{"compound": "spinel Y2CdS4", "space_group": "Fd-3m", "method": "DFT (PBEsol)", "remark": "without LO-TO splitting", "maximum zone-center phonon frequency (no LO-TO splitting) [cm-1]": 332}
{"compound": "Pb₄MnS₂Te₃", "space_group": "C2/m, No. 12", "system": "+2% biaxial strain in the (001) plane", "method": "DFT (PBEsol)", "first-shell Mn bond distance (max.) [angstrom]": 3.132, "(001) out-of-plane strain [%]": -1.010}